Simulation summary

hydroxylated α-Al2O3(0001), with 15.3 bridging OH per nm², band of the antisymmetric deformation of CH3 bonded to Si (4 modes per cell) at the reacting site after the step O-H* + O-SiMe2(NMe2)* → (O)2SiMe2* + HNMe2 (earlier: SiMe2(NMe2)2 binds at O-H and loses NMe2 as HNMe2), 1.4 nm² cell by rev-vdW-DF2 (remark: not checked against measurements; the product may have lower forms) -> IR intensity per cell with the field normal to the surface 2.6 km/mol
(101)-oriented alpha-cristobalite SiO2 with 4.9 Q3 Si-OH surface sites per nm², band of the umbrella of CH3 bonded to O (3 modes per cell) at the reacting site before the step O-Hf(OMe)3* + H2S → O-Hf(OMe)2(SH)* + MeOH (earlier: Hf(OMe)4 monomer binds at O-H and loses OMe as MeOH), A_cell = 1.6 nm² by PBEsol (remark: not checked against measurements; rough, from few k-points) -> in-plane IR intensity per cell (x + y) 4.0 km/mol
H/Si(110) (H-capped everywhere but the reacting site), band of the bend of SiH bonded to three Si (8 modes per cell) at the reacting site after the step BCl3(g) → BCl2* + Cl* (at two bonded surface atoms (bare Si and bare Si)), A_cell = 1.3 nm² by r²SCAN+rVV10 (remark: not checked against measurements; the product may have lower forms) -> IR intensity per cell with the field normal to the surface 4.9 km/mol
hydroxylated (-111) face of monoclinic-phase HfO2 with singly coordinated OH at 2.3 nm⁻² and bridging OH at 2.3 nm⁻², band of the bend of OH bonded to Hf and Ru (the higher in wavenumber of 2 such; one mode per cell) at the reacting site after the step O-H* + Ru(EtCp)(dmpd) → O-Ru(EtCp)* + Hdmpd (dmpd = 2,4-dimethylpentadienyl), A_cell = 1.3 nm² by rev-vdW-DF2 (remark: not checked against measurements; the product may have lower forms) -> IR intensity per cell with the field normal to the surface 20 km/mol
a-InGaZnO4 with 6.9 surface OH sites per nm², band of the bend of OH bonded to Ga (the higher in wavenumber of 2 such; one mode per cell) at the reacting site before the step O-ZrCl3* + H2O → O-ZrCl2(OH)* + HCl (earlier: ZrCl4 binds at O-H and loses Cl as HCl), A_cell = 1.2 nm² by r²SCAN+rVV10 (remark: not checked against measurements; one small patch, and a learned potential made the glass; other bonds also changed, which the equation doesn't show) -> IR intensity per cell with the field normal to the surface 5.2 km/mol
NH2/NH-terminated β-Si3N4(0001) (6.0 NH2 nm⁻², 6.0 NH nm⁻²), band of the symmetric Si-Cl stretch of Cl bonded to Si (mixed with the skeletal bend at Si bonded to C, two Cl and N; one mode per cell) at the reacting site after the step N-H* + Si(nPr)Cl3 → N-Si(nPr)Cl2* + HCl, A_cell = 1.5 nm² by PBEsol (remark: not checked against measurements; the product may have lower forms; less sure, as it couples to atoms that were held; rough, from few k-points) -> in-plane IR intensity per cell (x + y) 43 km/mol
H-terminated Si0.5Ge0.5(100)-(2×1) (one H per dimer atom), band of the C-C stretch of CH3 bonded to C (mixed with the N-C stretch of CH2 bonded to C and N; the lower in wavenumber of 2 such; 2 modes per cell) at the reacting site after the step Si-H* + Hf(NEtMe)4 → Si-Hf(NEtMe)3* + HNEtMe, A_cell = 1.2 nm² by PBEsol (remark: not checked against measurements; one random arrangement of the alloy; the product may have lower forms; rough, from few k-points) -> in-plane IR intensity per cell (x + y) 82 km/mol
clean Ir(111) surface, band of the antisymmetric N-C stretch of CH3 bonded to N (mixed with the rock of CH3 bonded to N; the higher in wavenumber of 2 such; one mode per cell) at the reacting site before the step SiMe3* → SiMe2* + Me* (earlier: SiMe3(NMe2) dissociates at its bond to NMe2), A_cell = 1.0 nm² by rev-vdW-DF2 (remark: not checked against measurements) -> IR intensity per cell with the field normal to the surface 0.0 km/mol
clean Ru(0001) surface, band of the antisymmetric Ru-C stretch of C bonded to two C and four Ru (mixed with the antisymmetric Ru-C stretch of CH bonded to two C and two Ru; one mode per cell) at the reacting site after the step RuCp2 → C10H9Ru* + H* (RuCp2 dissociates at a C-H bond of a ring), A_cell = 1.0 nm² by r²SCAN+rVV10 (remark: not checked against measurements; the product may have lower forms) -> IR intensity per cell with the field normal to the surface 2.5 km/mol
clean (100) face of germanium with p(2×2)-ordered buckled dimers, band of the rock of CH2 bonded to C and N (mixed with the rock of CH3 bonded to C; N-C stretch of CH3 bonded to N; the higher in wavenumber of 2 such; one mode per cell) at the reacting site after the step Hf(NEtMe)4 → Hf(NEtMe)3* + NEtMe*, A_cell = 1.3 nm² by rev-vdW-DF2 (remark: not checked against measurements; the product may have lower forms) -> IR intensity per cell with the field normal to the surface 1.6 km/mol